First-principles data

[rev-vdW-DF2] BN (space group Fmm2), two-dimensional structure, 2L: mean distance to the nearest neighbour = 1.451 Å, height between the outermost atoms = 3.326 Å, mean spacing of the layers = 3.325 Å
[rev-vdW-DF2] TaMoS4 (space group P-6m2), neutral point defect Cu_{i}, 24-atom host supercell: density of states within about 0.4 eV of the Fermi level = 0.287 states/eV per atom
[PET-MAD-S 1.6 (machine-learned potential)] InGaZnO4 (space group R3m), (11-20) surface, 8.3 Å film: surface energy = 1.26 J/m²
[PBEsol] (1 1 0) AuSn3 surface (space group P4/mmm), t_film = 4.2 Å: work function = 4.68 eV
[PBE] (11-20) TiSiC2 surface (space group P63mc), t_film = 6.5 Å: ionization energy = 4.39 eV
[PBE+D3(BJ)] InSe (space group R3m): formation energy = -0.49 eV per atom; vs experiment: formation enthalpy = -118 kJ/mol (rhombohedral, 298 K)
[PBEsol] ordered GaP0.4As0.2Sb0.4 (space group Cm), neutral point defect As_{Sb} (site 1 of 2), 30-atom host supercell: mean outward shift of the defect site's first shell of neighbours = -0.133 Å, largest shift of a host atom = 0.151 Å
[PBEsol] (11-20) Al2NP surface (space group P3m1), t_film = 7.0 Å: ionization energy = 5.34 eV
[PBE] GaAl3N4 (space group Pmc21), neutral H interstitial, 32-atom cell: net spin moment of the cell = 0.935 μB, largest spin moment on one atom = 0.258 μB
[PBE] Sb2Se2Te, two-dimensional structure: electron affinity = 4.76 eV
[r2SCAN] CdHgSeTe (space group P3m1), (11-20) surface, 9.1 Å film: ionization energy = 5.63 eV
[LDA+U] ordered CuIn0.5Al0.5O2 (space group P2/m): calculated widest gap near the Fermi level = 1.443 eV, calculated gap between filled and empty levels = 1.443 eV